First-principles data

CaZrN₂ [#129] by DFT-PBEsol → lowest optical-branch frequency at the BZ center (negative for an imaginary mode) -62.33 cm^-1, mean clamped-ion dielectric constant 7.178, polarization-averaged long-wavelength refractive index 2.679
CaLa₂CoNi [#6] by HSEsol → density of states within about 0.4 eV of the Fermi energy 0.629 states/eV per atom
Zn₃STe₂ [#21] by hybrid DFT (HSE06) → computed smallest valence-to-conduction band gap at the same k-point 1.230 eV
Hf2ZrTi3N6 [C2/m], -0.8% uniaxial strain along [100] by hybrid DFT (HSE06) → average volume per atom 10.5 Å³ per atom
Cu2P [Fm-3m] by optB88-vdW → density of states within about 0.2 eV of the Fermi energy 0.409 states/eV per atom, average Fermi velocity 7.559 10⁵ m/s
Sc2Te2Se [Cc] by optB88-vdW → computed bandgap 0.49 eV
TiWSi [#107] by DFT-PBEsol → intrinsic resistivity at 300 K 31.1 micro-ohm cm
In2Sc3N5 [R3m] by DFT-PBEsol → computed bandgap 1.48 eV
BaRhCl₆ [#166] by MS0 → average volume per atom 25.8 Å³ per atom
MgNbRh₂ [#123] by TM → computed bandgap 0.00 eV
PbSiO₄ [#82] by mBEEF → average volume per atom 18.2 Å³ per atom
AlGa2As2Sb [P3m1] by PET-OMat-S (machine-learned potential) → bulk modulus 53 GPa